Q: What does r2SCAN+rVV10 give for SiH4 adsorbed on dried amorphous SiO<sub>2</sub> with 1.4 × 10¹⁴ free OH/cm² and strained, exposed surface Si (1.45 nm² cell) (remark: one patch of a glass that a learned potential made; the slab has a lower form)?
A: The shortest distance from the molecule's H to the surface's H is 2.15 Å and the net Bader charge of the adsorbed molecule is 0.02 e.